Calculated properties

[r2SCAN+rVV10] SrPdGa₃ in Cmcm: D_calc = 6.75 g/cm^3, formation energy with respect to competing phases = -30 meV per atom, cohesive energy = 3.76 eV atom⁻¹, N(E_F) = 0.26 per eV per atom
[r2SCAN with independent particles and HSE06's gap] Li₂CaO₂ in P3̄m1, gap: HSE06, wavelength: 589, thickness: 500: polarization anisotropy of the absorption onset = 0.09 eV, α(589 nm) = 0.00 per μm, theoretical maximum solar cell efficiency for a film 500 nm thick = 0.0 %, ion-clamped dielectric constant within the independent-particle approximation (IPA) = 3.00, Abbe no. = 45.9
[r2SCAN meta-GGA] SrCaCd₄ in Imm2: compression modulus = 39 GPa
[DFT-LDA] TiWRe₂ in Fm3̄m: modulus of rigidity (G) = 158 GPa, Young's modulus = 407 GPa
[HSE06 hybrid DFT] Al₁₀Ge₂O₁₉ in Cmc2₁: calculated min. direct gap = 4.21 eV, calculated E_gap with SO coupling = 4.16 eV
[r2SCAN meta-GGA] HfSnO₄ in P2/c, (111̄) surface plane: H₂ adsorption energy ΔE_ads in the molecular state from r2SCAN = -0.21 eV
[HSE06 hybrid DFT] strontium metaborate in Pbcn: ΔE_f = -2.81 eV atom⁻¹
[r2SCAN+rVV10] In3SbTe3 in Cm: compression modulus = 27 GPa
[r2SCAN+U, at the ground state's structure] gadolinium oxyorthosilicate in P2₁/c: Ce(III) 5d level depth below E_C (est.) = 0.64 eV
[r2SCAN+rVV10] BeTe in F-43m: elongation of the equilibrium crystal habit = 1, flatness of the Wulff construction = 1, area-weighted mean surface energy from the Wulff construction = 0.58 J/m^2, formation energy of a 5 nm nanoparticle = -0.351 eV atom⁻¹, ECS sphericity = 0.905
[r2SCAN meta-GGA] ZrCu₆Si₂ in P3̄m1: modulus of rigidity (G) = 57 GPa, Young's modulus = 152 GPa
[r2SCAN+rVV10] BaLa₂Te₄ in I4̄2d: compression modulus = 47 GPa